| crystal | system | functional | remark | result |
|---|---|---|---|---|
| amorphous In-Zn-O with In:Zn = 1:5 | Zn atom (bonded to 4 O at 1.95 to 2.03 Å) (the higher in coupling of 2 such), sample 4, generated by quenching, no defect introduced | r2SCAN with semicore states | such values missed their lab check; a learned potential made the glass | C_Q (e²qQ/h) of ⁶⁷Zn 14.2 MHz |
| amorphous In-Zn-O with In:Zn = 1:2 | Zn atom (neighbours O at 1.95, 1.98 and 2.04 Å; H at 1.67 Å; nearest metal Zn at 2.71 Å; 1.67 Å from the defect) at an O vacancy holding one H (charge -1; as H on metal; the missing O was bonded to 4 Zn; nearest metals Zn at 1.6 Å, Zn at 1.6 Å, Zn at 1.8 Å, Zn at 2.1 Å and Zn at 3.3 Å) | r²SCAN | such values missed their lab check; a learned potential made the glass; it may ionize in a larger cell; metals trap two of the electrons, and in HSE06 such forms are almost never as stable as charge +1 | C_Q (e²qQ/h) of ⁶⁷Zn 21.5 MHz; quadrupolar asymmetry parameter ηQ 0.69 |